Computed values

| formula | space group | system | method | substitution energy [eV] |
|---|---|---|---|---|
| cubic NaIn₂GaF₆ | Fm3̄m, no. 225 | Al incorporated on the Ga sublattice, 1/4 substitution | r2SCAN meta-GGA | -3.66 |